Crystal  Symmetry  Theory  Remark  Result
P4/nmm AgLaOS(102) on P4/nmm LaSF(001)  -  r2SCAN+rVV10 with HSE06 band edges  -  valence offset (film less substrate) 0.878 eV; conduction offset (film less substrate) 0.918 eV
Ca$_{2}$Ga$_{2}$O$_{5}$(010) [Ima2] with a niobium-germanium(110) [Pm-3n] overlayer  -  r2SCAN+rVV10  -  shortest distance across 1.86 Å; interface dipole -0.704 eV
ruthenium(0001) [P6$_{3}$/mmc] with a zirconium monosilicide (001) [Cmcm] overlayer  -  r2SCAN+rVV10  -  work of separation 4.05 J/m²; shortest distance across 2.35 Å; contact potential -1.49 eV
P63/mmc BaAgP(0001) on Fm-3m BaF2(111)  -  r2SCAN+rVV10  -  work of separation 0.376 J/m²; shortest distance across 2.93 Å; interface dipole 0.728 eV
film of KErS$_{2}$(0001) [R-3m] on silver thioarsenate (010) [Pmn2$_{1}$]  -  r2SCAN+rVV10 with HSE06 band edges  4f levels left out  valence offset (film less substrate) 1.18 eV; conduction offset (film less substrate) 2.79 eV
film of rhodium trifluoride (11-20) [R-3c] on zirconia(110) [P2$_{1}$/c]  -  r2SCAN+rVV10 with HSE06 band edges  -  valence offset (film less substrate) 0.248 eV; conduction offset (film less substrate) -1.75 eV
barium stannate (100) [Pm-3m] with a copper(100) [Fm-3m] overlayer  -  r2SCAN+rVV10  -  shortest distance across 2.08 Å; interface dipole 0.654 eV
LiGa(110) [Fd-3m] with a LaPd$_{3}$(110) [Pm-3m] overlayer  -  r2SCAN+rVV10  -  work of separation 2.77 J/m²; shortest distance across 2.44 Å; contact potential 0.0789 eV
cadmium selenide/indium arsenide heterostructure, pseudomorphic on GaSb(110)  -  HSE06 with spin–orbit coupling  -  hole barrier from the first layer into the second -0.825 eV; calculated first layer's gap 1.39 eV; calculated second layer's gap 0.253 eV
monolayer MoSSe stacked on monolayer PbBi$_{2}$Te$_{4}$  -  r2SCAN+rVV10  -  binding energy 15.3 meV/Å²; spacing 3.57 Å; interface dipole 0.0178 eV
lanthanum oxyorthosilicate (010) [P2$_{1}$/c] with a silver(100) [Fm-3m] overlayer, fit 3  -  r2SCAN+rVV10  -  shortest distance across 2.21 Å; interface dipole 0.811 eV
Ba$_{2}$OTe(001) [P4/nmm] with a HoHg(110) [Pm-3m] overlayer, fit 2  -  r2SCAN+rVV10  -  shortest distance across 3.09 Å; interface dipole 1.51 eV
La$_{4}$Ti$_{3}$O$_{12}$(10-14) [R-3] with a strontium bismuth tantalate (100) [Cmc2$_{1}$] overlayer  -  r2SCAN+rVV10  -  work of separation 1.51 J/m²; shortest distance across 2.09 Å; interface dipole 1.69 eV
monolayer magnesium iodide stacked on monolayer zirconium disulfide  -  r2SCAN+rVV10 with HSE06 band edges  -  electron barrier from the lower sheet into the upper 2.49 eV
Os(0001) on Ti-ended PbTiO3(100) (tetragonal perovskite structure)  -  r2SCAN+rVV10  -  spacing 2.10 Å
thulium oxyiodide (001) [P4/nmm] with a titanium disilicide (111) [Fddd] overlayer  -  r2SCAN+rVV10  -  shortest distance across 3.70 Å; interface dipole 0.272 eV
zinc telluride (110) [F-43m] with a CsAuCl$_{3}$(112) [I4/mmm] overlayer  -  r2SCAN+rVV10  -  work of separation 0.423 J/m²; shortest distance across 2.25 Å; interface dipole 0.123 eV
Ti3Ag on amorphous ZrO2  -  r2SCAN with HSE06 band edges  a learned potential made the glass; doubtful  hole barrier 4.19 eV
Sr$_{2}$PdO$_{3}$(001) [Immm] with a titanium trialuminide (101) [I4/mmm] overlayer  -  r2SCAN+rVV10  -  shortest distance across 1.77 Å; interface dipole 1.99 eV
magnesium sulfide/Zn$_{x}$Mg$_{1-x}$Se (x = 0.75) heterostructure, pseudomorphic on GaAs(001)  -  HSE06 with spin–orbit coupling  -  electron barrier from the first layer into the second -0.523 eV; hole barrier from the first layer into the second -1.47 eV; calculated first layer's gap 4.53 eV; calculated second layer's gap 2.54 eV
PtSeTe on PdSe2  -  r2SCAN+rVV10 with HSE06 band edges  this method failed a lab check: barrier for holes  hole barrier from the lower sheet into the upper -1.03 eV
LaMg6Ga2  P4/mmm  r2SCAN meta-GGA  -  work of adhesion to Mg(0001) by r2SCAN 1.22 J/m²
film of copper monotelluride (001) [Pmmn] on disilicon dinitride oxide (110) [Cmc2$_{1}$]  -  r2SCAN+rVV10 with HSE06 band edges  this method failed a lab check: a barrier's change between two metals on one substrate  electron barrier 4.39 eV; hole barrier 2.26 eV
film of molybdenum(110) [Im-3m] on Bi$_{2}$Al$_{4}$O$_{9}$(001) [Pbam]  -  r2SCAN+rVV10 with HSE06 band edges  this method failed a lab check: a barrier's change between two metals on one substrate  electron barrier 1.39 eV; hole barrier 2.47 eV
P21/m PbTi3O7(001) on P-3m1 TiS2(0001)  -  r2SCAN+rVV10  -  work of separation 0.301 J/m²; shortest distance across 2.74 Å; interface dipole 0.0251 eV
Pm-3m YbIn(100) on R-3m NaN3(01-12)  -  r2SCAN+rVV10 with HSE06 band edges  this method failed a lab check: a barrier's change between two metals on one substrate  electron barrier 1.31 eV; hole barrier 3.93 eV
copper(111) [Fm-3m] with a TaIr$_{3}$(111) [Pm-3m] overlayer, fit 3  -  r2SCAN+rVV10  -  work of separation 3.86 J/m²; shortest distance across 2.47 Å; contact potential 0.592 eV
Ca$_{3}$PN(100) [Pm-3m] with a tantalum(100) [Im-3m] overlayer, fit 2  -  r2SCAN+rVV10  -  shortest distance across 1.90 Å; interface dipole 1.67 eV
OsTi/a-SiO$_{2}$  -  r2SCAN meta-GGA  a learned potential made the glass  effective work function 3.84 eV; work function of the parted electrode 3.41 eV; unrelaxed work of separation 2.34 J/m²
Na$_{x}$Ag$_{1-x}$TaO$_{3}$ (x = 0.5)/La$_{0.5}$Bi$_{0.5}$Ga$_{0.75}$Sc$_{0.25}$O$_{3}$ heterostructure, pseudomorphic on AgNbO$_{3}$(001)  -  a dielectric-dependent hybrid with spin–orbit coupling  -  hole barrier from the first layer into the second -0.00300 eV; calculated first layer's gap 3.53 eV; calculated second layer's gap 3.96 eV
P-3m1 Ti2O(10-10) on Pmn21 Cu2HgSiSe4(010)  -  r2SCAN+rVV10 with HSE06 band edges  this method failed a lab check: a barrier's change between two metals on one substrate  electron barrier 0.0794 eV; hole barrier 0.960 eV
Co(0001) on TiO2(001) (anatase structure)  -  r2SCAN+rVV10  this method failed a lab check: a work of adhesion's change between two substrates  work of separation 1.46 J/m²; work of adhesion (at most twice the metal's surface energy) 1.46 J/m²; contact angle 115 degrees